First-principles data

[r2SCAN] substitutional S on the Al site at the Σ5 (210)[001] symmetric tilt grain boundary in L1₂-ordered Al₃Sc, substituting for Al 2.2 Å from the boundary plane, one solute atom per 1.12 nm² (remark: not checked against measurements): E_seg vs. substitutional solute in bulk Al₃Sc (E_seg < 0: segregation favored) = -1.30 eV